Calculated properties

Ti2CN [P4/mmm], neutral V_Ti (next to 4 C and 2 N), 32-atom supercell, referenced to the pure elements / WC (remark: doubtful: it includes the strain energy of another functional's geometry) / defect formation enthalpy ΔHf 6.9 eV
Ba2ZrTiO6 [Fm-3m], neutral O interstitial, 30-atom cell, from the pure elements / GGA-PBE / defect formation enthalpy ΔHf 1.5 eV
Al11La3 [C2/m], neutral V_La (site 2 of 2), 28-atom supercell, La-rich conditions / r²SCAN / defect formation enthalpy ΔHf 3.5 eV
wurtzite InP [P63mc], neutral P interstitial, 36-atom cell, P-rich / GGA-PBEsol / defect formation enthalpy ΔHf 2.6 eV
LaYNb2O8 [C2], neutral Nb interstitial, 24-atom cell, from the pure elements / GGA-PBEsol (remark: doubtful: it includes the strain energy of another functional's geometry) / defect formation enthalpy ΔHf 1.9 eV
ordered HgS0.5Se0.5 [P3m1], neutral V_Hg (next to 1 S and 3 Se), 36-atom supercell, referenced to the pure elements / SevenNet-l3i5 (machine-learned potential) / defect formation enthalpy ΔHf 1.2 eV
SnGe4Si [P3m1], neutral Cu_i, 54-atom supercell, referenced to the pure elements / LDA (remark: doubtful: it includes the strain energy of another functional's geometry) / defect formation enthalpy ΔHf 1.0 eV
SnSi4C3Ge2 [Cm], neutral C_Ge (3-fold site), 30-atom supercell, referenced to the pure elements / r2SCAN+D3(BJ) (remark: doubtful: it includes the strain energy of another functional's geometry) / defect formation enthalpy ΔHf -1.5 eV